Calculated properties

Task: estimate the DD-PBE0 on HSE06 geometries result for the Ge vacancy (V_Ge) in rutile GeO2 (P4_2/mnm, #136) (charge -2, spin 1, about Ci symmetry, nucleus: Ge with 6 O at 1.77 to 1.95 Å, 3.5 Å from the atom with the most spin, mean of 2 alike).
Answer: quadrupole coupling eQVzz/h of ⁷³Ge 47.8 MHz and net spin on the atom (in its Voronoi cell) -0.001 electrons